MACE-MPA-0 (machine-learned potential) run on lead zirconate titanate 50/50 in Amm2, No. 38, (010)-oriented surface, 16.0 Å thick film finished: specific surface energy = 0.6 J/m2
r²SCAN run on HfCoNiSi2 in C2/m, No. 12, neutral vacancy on the Ni sublattice (VNi), 30-atom supercell finished: near-Fermi-level density of states (DOS, window half-width ≈ 0.4 eV) = 0.544 states/eV per atom